DFT results

SevenNet-0+D3(BJ) (machine-learned potential) predicts that a sheet of Sn2S3Se (P-1) (2 layers) has a cleavage energy of 0.32 J/m².
SevenNet-l3i5 (machine-learned potential) predicts that Zn_{Mg} (4-fold site) in Ge₃Mg₂O₈ (#186) (1/4 substitution) has a substitution energy of 2.52 eV.
optB86b-vdW gives Mg₂PdSc (#63) a density of states within about 0.4 eV of the Fermi level of 0.660 states/eV per atom.
DD-r²SCANH predicts that Cl substituting for S (site 3 of 4) in AgS2 (Cc) (1 in 32) has a calculated gap between filled and empty levels of 1.406 eV, a net spin moment of the cell of 1 μB and a largest spin moment on one atom of 0.276 μB.
r²SCAN predicts that Hᵢ⁰ in CGe₄Si₁₁ (#8) (32-atom supercell) has a largest shift of a host atom of 0.626 Å.
PET-OMAD-S (machine-learned potential) gives Sc_{Ti} (site 2 of 3) in MgNi₆Ti₅ (#12) (1/10 substitution) a substitution energy of -0.06 eV.
r²SCAN+D3(BJ) gives BiSbTe₃ (#160) a formation energy of -0.20 eV per atom.
r²SCAN-L predicts that Mo_{W} in C₅Hf₂Ta₂W (#166) (1/4 substitution) (remark: doubtful: it includes the strain energy of another functional's geometry) has a substitution energy of -0.32 eV.
GGA-PBEsol gives Co_{Pt} in PtRh₇ (#225) (1/4 substitution) a density of states within about 0.4 eV of the Fermi level of 1.380 states/eV per atom, a spin polarisation near the Fermi level of 1.42 % and a largest spin moment on one atom of 1.584 μB.
HSE predicts that CoGe₂Ir₂PtSi₆ (#6) has a volume of 15.1 Å³ per atom.
DSH gives Hg substituting for Ga in delafossite CuGaO2 (R-3m) (25% Hg) a calculated gap between filled and empty levels of 0.000 eV, a net spin moment of the cell of 1 μB and a largest spin moment on one atom of 0.423 μB.
GGA-PBEsol predicts that HfMn₆Ta₅ (#65) has a formation energy of -0.27 eV per atom.